First-principles data

Formula	Space group	Case	Functional	QS(Au) [mm/s]	EFG Vzz (Au) [×10²¹ V/m²]	Au quadrupolar asymmetry parameter ηQ
ScAuIn	P63/mmc	197Au Mössbauer spectrum	r2SCAN meta-GGA	-0.67	-6.31	0.00
Sr6PdAu2N	P21/c	197Au Mössbauer spectrum	r2SCAN meta-GGA	0.90	8.11	0.55